DFT results

With r2SCAN, we obtain for Ac2S3 in R-3c an a-axis lattice thermal conductivity at room temperature (r2SCAN, phonon BTE) of 3.56 W/m-K, a κ_L along b at room temperature (r2SCAN, phonon BTE) of 3.56 W/m-K, a κ_L along c at room temperature (r2SCAN-BTE) of 3.12 W/m-K, a Λ_50 at room temperature (phonon BTE, r2SCAN) of 83.7 nm, a κ_L (avg., isotopically pure, 300 K, r2SCAN-BTE) of 3.42 W/m-K and a 4ph scattering rate Γ_4ph normalised by the total rate for heat-carrying modes at room temperature (BTE with r2SCAN force constants) of 6.3 %.
With Boltzmann equation in the hybrid HSE06, with Te's mass set to 79, we obtain for La2SnTe in I41/amd (temperature: 300, grain: 20, mass of: Te, mass: 79.0) (remark: without scattering by electrons; metallic, and in good metals electrons carry most of the heat; the lattice part leaves out scattering by electrons, so may be too high) a HSE06 phonon thermal conductivity in the b direction at room temperature from Boltzmann transport theory with one element's mass artificially altered of 16.97 W/m-K, a c-axis lattice thermal conductivity κ_l at room temperature from Boltzmann transport with the HSE06 hybrid functional and a modified mass for one element of 11.12 W/m-K and a direction-averaged κ_L (20 nm grains, 300 K, HSE06 phonon BTE, one element's mass modified) of 4.22 W/m-K.
Calculations on AsSe2 in P-3m1 with r2SCAN+rVV10 yield a net magnetic moment μ of 0.00 Bohr magnetons per atom.
With r2SCAN, we obtain for the (01-12) surface of CaGa2Sb2O7 in R32 (remark: perhaps lowered by a distortion) a surface energy of 0.72 J m⁻².